Within r²SCAN+rVV10, PbSn3Cl8 (space group Pm-3m) is found to have a Bader volume averaged over Pb sites of 23.2 Å³, a Bader volume averaged over Sn sites of 22.0 Å³ and a Bader volume averaged over Cl sites of 28.8 Å³.

AlSrZn (space group Pnma, no. 62) was studied in r2SCAN, where its Bader volume averaged over Sr sites equals 20.2 Å³, its Bader volume averaged over Zn sites equals 27.1 Å³ and its Bader volume averaged over Al sites equals 25.3 Å³.

CeCl₄Cs (space group Cmcm, no. 63) was studied in r²SCAN+U, where its Bader volume averaged over Cs sites equals 39.8 Å³, its Bader volume averaged over Ce sites equals 20.2 Å³ and its Bader volume averaged over Cl sites equals 37.0 Å³.

Within r2SCAN, Al₂CuLa₂ (space group C2/m, no. 12) is found to have a Bader volume averaged over La sites of 25.4 Å³, a Bader volume averaged over Cu sites of 22.9 Å³ and a Bader volume averaged over Al sites of 22.7 Å³.

Within r²SCAN+rVV10, As₆Ca₃UY₂ (space group C2/m, no. 12) is found to have a Bader volume averaged over Ca sites of 14.1 Å³, a Bader volume averaged over Y sites of 15.6 Å³, a Bader volume averaged over U sites of 20.0 Å³ and a Bader volume averaged over As sites of 34.6 Å³.

Ba₅Ca₄Mg₂ (space group Pbam, no. 55) was studied in r2SCAN, where its Bader volume averaged over Ba sites equals 44.0 Å³, its Bader volume averaged over Ca sites equals 53.6 Å³ and its Bader volume averaged over Mg sites equals 58.3 Å³.

Within r²SCAN+rVV10, C22H24O16Sm2 (space group P-1) is found to have a Bader volume averaged over Sm sites of 14.5 Å³, a Bader volume averaged over H sites of 5.0 Å³, a Bader volume averaged over C sites of 8.8 Å³ and a Bader volume averaged over O sites of 15.8 Å³.

Within r2SCAN, B₂Rh₅Sc₂Si (space group P4/mbm, no. 127) is found to have a Bader volume averaged over Sc sites of 9.6 Å³, a Bader volume averaged over Rh sites of 16.4 Å³, a Bader volume averaged over Si sites of 12.2 Å³ and a Bader volume averaged over B sites of 7.7 Å³.

GeIn₂Mg (space group P4/mmm, no. 123) was studied in r2SCAN, where its Bader volume averaged over Mg sites equals 7.5 Å³, its Bader volume averaged over In sites equals 26.5 Å³ and its Bader volume averaged over Ge sites equals 28.6 Å³.

FK₅O₁₃Si₄Y₂ (space group P2₁/m, no. 11) was studied in r2SCAN, where its Bader volume averaged over K sites equals 18.9 Å³, its Bader volume averaged over Y sites equals 12.6 Å³, its Bader volume averaged over Si sites equals 2.8 Å³, its Bader volume averaged over O sites equals 17.1 Å³ and its Bader volume averaged over F sites equals 15.3 Å³.

Fe₂Y₅ (space group C2/c, no. 15) was studied in r2SCAN, where its Bader volume averaged over Y sites equals 22.6 Å³ and its Bader volume averaged over Fe sites equals 37.1 Å³.

Within r2SCAN, Pt₃Zn (space group I4/mmm, no. 139) is found to have a Bader volume averaged over Pt sites of 16.5 Å³ and a Bader volume averaged over Zn sites of 9.8 Å³.

Within r²SCAN+rVV10, WNCl3 (space group P-1) is found to have a Bader volume averaged over W sites of 11.2 Å³, a Bader volume averaged over N sites of 15.2 Å³ and a Bader volume averaged over Cl sites of 30.1 Å³.

CrMoP₂ (space group Imm2, no. 44) was studied in r2SCAN, where its Bader volume averaged over Mo sites equals 13.8 Å³, its Bader volume averaged over Cr sites equals 9.8 Å³ and its Bader volume averaged over P sites equals 15.8 Å³.

Zr₂CS (zirconium sulfocarbide) (space group R3m, no. 160) was studied in r2SCAN, where its Bader volume averaged over Zr sites equals 13.0 Å³, its Bader volume averaged over C sites equals 14.8 Å³ and its Bader volume averaged over S sites equals 21.1 Å³.

Within r2SCAN, B₆Fe₂Y (space group Immm, no. 71) is found to have a Bader volume averaged over Y sites of 13.0 Å³, a Bader volume averaged over Fe sites of 9.1 Å³ and a Bader volume averaged over B sites of 8.2 Å³.

Within r2SCAN, InMg₈Pd₂ (space group C2/m, no. 12) is found to have a Bader volume averaged over Mg sites of 8.0 Å³, a Bader volume averaged over Pd sites of 50.9 Å³ and a Bader volume averaged over In sites of 52.2 Å³.

CoCuMg₁₄O₁₆ (space group Pmmm, no. 47) was studied in r²SCAN+U, where its Bader volume averaged over Cu sites equals 8.8 Å³, its Bader volume averaged over Mg sites equals 4.5 Å³, its Bader volume averaged over Co sites equals 8.9 Å³ and its Bader volume averaged over O sites equals 13.6 Å³.

Within r2SCAN, In₂Pd₈Sb (space group C2/m, no. 12) is found to have a Bader volume averaged over Pd sites of 16.6 Å³, a Bader volume averaged over In sites of 15.1 Å³ and a Bader volume averaged over Sb sites of 17.1 Å³.

Within r²SCAN+U, Ce₂Cl₁₂Cs₅ (space group C2/m, no. 12) is found to have a Bader volume averaged over Cs sites of 38.4 Å³, a Bader volume averaged over Ce sites of 18.3 Å³ and a Bader volume averaged over Cl sites of 32.6 Å³.

Within r2SCAN, AsScY (space group I4/mmm, no. 139) is found to have a Bader volume averaged over Y sites of 18.2 Å³, a Bader volume averaged over Sc sites of 14.9 Å³ and a Bader volume averaged over As sites of 33.0 Å³.

CuIn₃Sr₂ (space group Cm, no. 8) was studied in r2SCAN, where its Bader volume averaged over Sr sites equals 21.0 Å³, its Bader volume averaged over Cu sites equals 24.1 Å³ and its Bader volume averaged over In sites equals 32.9 Å³.

Within r2SCAN, Ca₂Ga₃Pt₄Si (space group P4̄m2, no. 115) is found to have a Bader volume averaged over Ca sites of 13.4 Å³, a Bader volume averaged over Pt sites of 25.0 Å³, a Bader volume averaged over Ga sites of 14.2 Å³ and a Bader volume averaged over Si sites of 13.6 Å³.

Within r²SCAN+rVV10, C10H4Ba2O9 (space group C2/c) is found to have a Bader volume averaged over Ba sites of 24.2 Å³, a Bader volume averaged over H sites of 3.8 Å³, a Bader volume averaged over C sites of 7.4 Å³ and a Bader volume averaged over O sites of 15.4 Å³.

ZnMnGeO4 (space group Pnma) was studied in r²SCAN+U, where its Bader volume averaged over Zn sites equals 9.1 Å³, its Bader volume averaged over Mn sites equals 10.4 Å³, its Bader volume averaged over Ge sites equals 8.0 Å³ and its Bader volume averaged over O sites equals 13.7 Å³.

Mg₃Mo₂O₁₁Se (space group P1̄, no. 2) was studied in r2SCAN, where its Bader volume averaged over Mg sites equals 4.7 Å³, its Bader volume averaged over Mo sites equals 9.1 Å³, its Bader volume averaged over Se sites equals 15.4 Å³ and its Bader volume averaged over O sites equals 14.3 Å³.

Within r2SCAN, Bi₂Ca₃Pd₄ (space group C2/m, no. 12) is found to have a Bader volume averaged over Ca sites of 14.8 Å³, a Bader volume averaged over Pd sites of 25.6 Å³ and a Bader volume averaged over Bi sites of 32.9 Å³.

Within r²SCAN+rVV10, GaSe₂ (space group Pm, no. 6) is found to have a Bader volume averaged over Ga sites of 13.6 Å³ and a Bader volume averaged over Se sites of 30.8 Å³.

Within r2SCAN, β-copper tetraborate is found to have a Bader volume averaged over Cu sites of 9.4 Å³, a Bader volume averaged over B sites of 1.2 Å³ and a Bader volume averaged over O sites of 10.7 Å³.

Ag₅SnZn₂ (space group Immm, no. 71) was studied in r2SCAN, where its Bader volume averaged over Ag sites equals 18.0 Å³, its Bader volume averaged over Zn sites equals 14.2 Å³ and its Bader volume averaged over Sn sites equals 23.1 Å³.

Within r2SCAN, O₁₁Te₄Y₂ (space group C2/c, no. 15) is found to have a Bader volume averaged over Y sites of 12.0 Å³, a Bader volume averaged over Te sites of 17.5 Å³ and a Bader volume averaged over O sites of 13.9 Å³.

Within r2SCAN, Al₈Fe₄Zr (space group I4/mmm, no. 139) is found to have a Bader volume averaged over Zr sites of 15.3 Å³, a Bader volume averaged over Fe sites of 21.3 Å³ and a Bader volume averaged over Al sites of 10.4 Å³.